Computed values

Na3Li2AlF9 [P-3m1]; r²SCAN; V/N 10.6 A^3/atom
KNa2GdI6 [C2]; r²SCAN+rVV10; V/N 42.0 A^3/atom